| compound | case | functional | remark | result |
|---|---|---|---|---|
| the reaction AlCpCl2* → AlCl2* + (Cp)* on Al-terminated θ-CuAl2(001) | - | rev-vdW-DF2 | - | Al–C distance in the transition state, breaking bond 3.22 Å; TS imaginary mode frequency with a frozen slab (absolute value) 53 cm-1; Q_ads^TS (Bader, net) -2.58 e; zero-point vibrational energy correction to the forward reaction barrier -0.05 eV |
| forward step Al(CH3CH(CH2)CH3)* → Al* + CH3CH(CH2)CH3* on the mixed Al/Rh-terminated RhAl(110) surface | - | rev-vdW-DF2 | - | Al–C distance in the transition state, breaking bond 2.64 Å; TS imaginary mode frequency with a frozen slab (absolute value) 113 cm-1; Q_ads^TS (Bader, net) 0.41 e; zero-point vibrational energy correction to the forward reaction barrier -0.07 eV |
| reaction Al(CH3)* → Al* + CH3* on Al-terminated Al3Ta(110) | - | rev-vdW-DF2 | - | Al–C distance in the transition state, breaking bond 2.16 Å; TS imaginary mode frequency with a frozen slab (absolute value) 106 cm-1; Q_ads^TS (Bader, net) -0.34 e; zero-point vibrational energy correction to the forward reaction barrier -0.03 eV |
| reaction Al(CH3CH(CH2)CH3)2(CH2CHCH2)* → Al(CH3CH(CH2)CH3)2* + CH2CHCH2* on Al/Ni-terminated NiAl(110) | - | rev-vdW-DF2 | - | Al–C distance in the transition state, breaking bond 3.02 Å; TS imaginary mode frequency with a frozen slab (absolute value) 18 cm-1; Q_ads^TS (Bader, net) 0.09 e; zero-point vibrational energy correction to the forward reaction barrier -0.01 eV |
| the reaction Al(CH3)3* → Al(CH3)2* + CH3* on Mo(110) precovered with 10.7 F per nm² | 1.12 nm² cell | rev-vdW-DF2 | the layer has a lower arrangement that the search missed; the saddle has no imaginary mode on a rigid slab; the layer rearranges into a higher form than its reference, and a lower one may exist | Al–C distance in the transition state, breaking bond 2.93 Å; Q_ads^TS (Bader, net) 0.14 e; zero-point vibrational energy correction to the forward reaction barrier -0.01 eV |
| reaction Al(hfac)(CH3)2* → Al(hfac)(CH3)* + CH3* on Rh(111) | hfac: hexafluoroacetylacetonate | rev-vdW-DF2 | the barrier may be far too high, as the path may not begin at the reactant's lowest pose; the path may not begin at the reactant's pose | Al–C distance in the transition state, breaking bond 2.08 Å; TS imaginary mode frequency with a frozen slab (absolute value) 65 cm-1; Q_ads^TS (Bader, net) -0.64 e; zero-point vibrational energy correction to the forward reaction barrier 0.00 eV |
| Al(CH3CH(CH2)CH3)(Me-amd)* → Al(Me-amd)* + CH3CH(CH2)CH3* on the Al/Ir-terminated IrAl(110) surface | Me-amd: N,N'-dimethylacetamidinate | rev-vdW-DF2 | - | Al–C distance in the transition state, breaking bond 2.74 Å; TS imaginary mode frequency with a frozen slab (absolute value) 148 cm-1; Q_ads^TS (Bader, net) 0.62 e; zero-point vibrational energy correction to the forward reaction barrier -0.07 eV |
| Al(CH3)Cl* fragmentation step giving AlCl* + CH3* on an Al3Sc(111) slab with an Al/Sc mixed termination | - | rev-vdW-DF2 | - | Al–C distance in the transition state, breaking bond 2.57 Å; TS imaginary mode frequency with a frozen slab (absolute value) 111 cm-1; Q_ads^TS (Bader, net) -1.00 e; zero-point vibrational energy correction to the forward reaction barrier -0.03 eV |
| the reaction AlH(CH3)2Cl* + RuCl(CO)3* → Ru(CH3)Cl(CO)3* + AlH(CH3)Cl* on Al-terminated RuAl(100) | - | rev-vdW-DF2 | - | Al–C distance in the transition state, breaking bond 2.91 Å; carbon-ruthenium distance in the activated complex (bond being formed) 2.44 Å; TS imaginary mode frequency with a frozen slab (absolute value) 273 cm-1; Q_ads^TS (Bader, net) -3.55 e; zero-point vibrational energy correction to the forward reaction barrier -0.02 eV |
| the reaction Ti(N(CH3)2)2Cl* + AlH(CH3)2Cl* → Ti(N(CH3)2)2(CH3)Cl* + AlH(CH3)Cl* on Al-terminated γ-TiAl(110) | - | rev-vdW-DF2 | a lower path, on which other bonds change too, may exist; the barrier may be far too high, as the path may not begin at the reactant's lowest pose | Al–C distance in the transition state, breaking bond 2.85 Å; titanium-carbon distance in the activated complex (bond being formed) 2.23 Å; TS imaginary mode frequency with a frozen slab (absolute value) 173 cm-1; Q_ads^TS (Bader, net) -1.51 e; zero-point vibrational energy correction to the forward reaction barrier 0.06 eV |
| reaction Al(C2H5)(Cp)* → Al(C2H5)* + (Cp)* on Al/Co-terminated CoAl(110) | - | rev-vdW-DF2 | - | Al–C distance in the transition state, breaking bond 2.68 Å; TS imaginary mode frequency with a frozen slab (absolute value) 145 cm-1; Q_ads^TS (Bader, net) 0.12 e; zero-point vibrational energy correction to the forward reaction barrier -0.01 eV |
| the reaction Al(CH3CH(CH2)CH3)2(N(CH3)2)* → Al(CH3CH(CH2)CH3)(N(CH3)2)* + CH3CH(CH2)CH3* on Al-terminated Al3Ti(110) | - | rev-vdW-DF2 | - | Al–C distance in the transition state, breaking bond 2.10 Å; TS imaginary mode frequency with a frozen slab (absolute value) 41 cm-1; Q_ads^TS (Bader, net) -0.66 e; zero-point vibrational energy correction to the forward reaction barrier 0.00 eV |